Computed values

According to HISS, the (100) RbBi2Br7 surface (space group #2) (14.7 Å thick film) has a theoretical energy gap of 3.53 eV.
At the AK13 level, Cd2Zn4S3Se3 (space group #6) shows a theoretical largest energy gap near the Fermi level of 2.602 eV and a theoretical ε(lowest unoccupied) − ε(highest occupied) of 2.602 eV.
According to DFT-PBEsol, the (10-10) Ta3V3Rh2 surface (space group #155) (8.0 Å thick film) has a theoretical energy gap of 0.00 eV.
According to DFT-PBEsol, KMgSbBr6 (space group #149) has an elastic stiffness c44 of 5.66 GPa, a maximum phonon frequency at Γ (simulation cell) of 247.6 cm⁻¹, a VRH Poisson's ratio of 0.319, an isotropic aggregate VP of 2.384 km s⁻¹, a speed of sound (shear waves, polycrystal) of 1.229 km s⁻¹ and an elastic Debye temperature θD of 126.2 K.
At the DFT-r2SCAN level, BaPt2Al2 (space group P4/nmm) shows a density of states within about 0.4 eV of the Fermi energy of 0.530 states/eV per atom.
According to DFT-r2SCAN, a neutral vacancy on the Se sublattice (site 3 of 3) in a sheet of In2Ga2Se3Te (32 atoms per supercell, pure elements as reference) has a defect formation energy of 2.38 eV.
According to DFT-HSE06, a neutral vacancy on the O sublattice (site 2 of 4) in YTiSi2O7 (space group #5) (33 atoms/cell) (remark: doubtful) has a theoretical largest energy gap near the Fermi level of 2.946 eV.
At the GW (G0W0@r2SCAN) level, Cu substituting for Ni in wolframite-type NiMoO4 (space group P2/c) (1 in 4) (remark: not the ground state) shows a theoretical ε(lowest unoccupied) − ε(highest occupied) of 1.334 eV.
According to MACE-MPA-0 (machine-learned potential), Hg replacing Ga in D03 Fe3Ga (1 in every 8 substituted) has a substitutional energy of 2.11 eV.
According to TPSS, I replacing S (site 2 of 2) in K2CdSnS4 (space group #5) (doped with 25% iodine) (remark: doubtful) has a theoretical largest energy gap near the Fermi level of 1.017 eV. When undoped K2CdSnS4 (monoclinic) is measured, the band gap is 2.2 eV.
At the GW (G0W0@HSE06) level, InGa3P3As (space group #6) shows a theoretical energy gap of 2.02 eV.
At the DFT-HSE06 level, the (100) Cs2CuAuCl2Br4 surface (space group #139) (14.9 Å thick film) shows a theoretical min. direct gap of 1.586 eV.
According to HSE06+D3(BJ), Hg replacing Sb (3-fold site) in stibnite Sb2S3 (1 in every 16 substituted) has a theoretical largest energy gap near the Fermi level of 1.491 eV, a theoretical ε(lowest unoccupied) − ε(highest occupied) of 0.029 eV, a net μ_spin per cell of 1 μB and a maximum site-projected spin moment of 0.108 μB. When undoped Sb2S3 (Pnma) is measured, the band gap is 1.7 eV (0 K).
According to DFT-r2SCAN, W replacing Co in C15 TaCo2 (1 in every 16 substituted) has a density of states within about 0.4 eV of the Fermi energy of 1.039 states/eV per atom, a spin polarisation in the vicinity of the Fermi level of -0.93 %, a net μ_spin per cell of 23.5 μB and a maximum site-projected spin moment of 1.548 μB.
At the DFT-PBEsol level, C replacing N in In2Ga2NSb3 (space group #5) (1 in every 4 substituted) shows a substitutional energy of 1.75 eV.
At the DFT (LDA) level, zinc-blende ZnS shows a theoretical largest energy gap near the Fermi level of 1.887 eV and a theoretical ε(lowest unoccupied) − ε(highest occupied) of 1.887 eV. As measured, it has a band gap of 3.84 eV (β, zincblende).
At the DFT-PBEsol level, Hf3Ru2NiGa2Al (space group #38) shows a theoretical energy gap of 0.00 eV.
According to DFT-PBEsol, the (100) Ba2TbNbO6 surface (space group #87) (5.9 Å thick film) has an ionization potential of 2.31 eV.
According to DFT-r2SCAN, Cu2GaBSe4 (space group #40) has a cell parameter a of 7.682 Å, a lattice constant b of 7.704 Å, a c of 10.50 Å, a theoretical density of 5.596 g/cm3, a mean NN distance of 2.196 Å and an average distance from Se to the nearest atom of 2.108 Å.
At the optB88-vdW level, Sr10Bi4O3 (space group #139) shows a density of states within about 0.4 eV of the Fermi energy of 0.454 states/eV per atom.
According to r2SCAN+SOC, the (100) HfTi3P2 surface (space group #107) (3.6 Å thick film) has a density of states within about 0.2 eV of the Fermi energy of 1.158 states/eV per atom.
According to SCAN+rVV10, a neutral vacancy on the Zn sublattice (site 4 of 4) in Mg2Zn4S3Se3 (space group #8) (24 atoms/cell) (remark: doubtful: the moment doesn't fit the electron count, so bands are partly filled on this k-mesh) has a theoretical largest energy gap near the Fermi level of 2.053 eV and a theoretical ε(lowest unoccupied) − ε(highest occupied) of 0.000 eV.
At the r2SCAN+SOC level, a neutral La vacancy (site 1 of 2) in La8Sn5Te (space group I-4) (28-atom cell) shows a density of states within about 0.4 eV of the Fermi energy of 0.608 states/eV per atom.
At the DFT-PBEsol level, LaYAu4 (space group P4/mmm) shows a density of states within about 0.2 eV of the Fermi energy of 0.461 states/eV per atom, an arithmetic mean of the Voigt and Reuss shear moduli of 30.07 GPa, a VRH-averaged elastic modulus E of 82.09 GPa, an elastic stiffness c11 of 117.5 GPa, an elastic stiffness c12 of 82.84 GPa and an elastic stiffness c13 of 87.72 GPa.
According to DFT (LDA), Nb6AgHg3 (space group #38) (remark: doubtful: it includes the strain energy of another functional's geometry) has an energy relative to the composition-weighted average of Nb3Ag2 and Nb3Hg2 in their I4/mmm forms of -9.737 meV/atom.
At the r2SCAN-L level, NbVSb4 (space group #8) shows a density of states within about 0.2 eV of the Fermi energy of 0.203 states/eV per atom.
At the DFT-HSE06 level, Hf2PtGe2 (space group #12) shows a theoretical energy gap of 0.00 eV.
According to DFT-PBEsol, a neutral vacancy on the Fe sublattice in FePt3 (space group #194) (in the platinum-rich limit, using a cell of 24 atoms) has a defect formation energy of 0.91 eV.
At the DFT-r2SCAN level, a neutral vacancy on the As sublattice (site 2 of 7) in In3Al5PAs7 (space group #6) (32 atoms/cell) shows a mean radial displacement of the defect's first coordination shell (positive outward) of -0.133 Å and a maximum change in position of a host atom of 0.799 Å.
According to DFT-r2SCAN, the (110) TiNbWAl surface (space group #99) (6.9 Å thick film) has a mean NN distance of 2.715 Å, a film thickness measured between the outermost atomic centers of 4.800 Å and a minimum interatomic distance of 2.662 Å.
According to DFT-HSE06, AgAlSe2 (space group Pna21) has a CBM effective mass of 0.17 m₀.
At the r2SCAN+D3(BJ)-ATM level, a neutral vacancy on the Te sublattice in CsLaTe2 (space group #166) (28 atoms per supercell, pure elements as reference) shows a defect formation energy of 4.46 eV.